Computed values

We ran SG4 on AuCu (Pm3̄m) (-1.2% equibiaxial strain in (001)) and found that its near-Fermi-level density of states (DOS, window half-width ≈ 0.2 eV) is 0.304 states/eV per atom, its average Fermi velocity is 10.75 10⁵ m/s and its direction-averaged in-plane stress σ_ip (positive for tension) is 0.963 GPa.

We ran PBEsol on Hf8Pd4As3P (Cm) and found that its near-Fermi-level density of states (DOS, window half-width ≈ 0.4 eV) is 0.613 states/eV per atom.